Compound	Space group	Method	Result
F2La2O7Ta2	C2/m, no. 12	r2SCAN meta-GGA	abs(CQ) for Ta 1155 MHz; maximum tantalum nuclear quadrupole resonance (NQR) frequency 245 MHz; Vzz at the F nucleus -2.07 ×10²¹ V/m²; electric field gradient asymmetry η at the fluorine nucleus 0.49
CmMnSbO	P4/nmm, no. 129	r2SCAN meta-GGA	abs(CQ) for Sb 38.9 MHz; maximum antimony nuclear quadrupole resonance (NQR) frequency 11.6 MHz; Vzz at the O nucleus -0.34 ×10²¹ V/m²; electric field gradient asymmetry η at the oxygen nucleus 0.33; abs(CQ) for O 0.212 MHz; maximum oxygen nuclear quadrupole resonance (NQR) frequency 0.062 MHz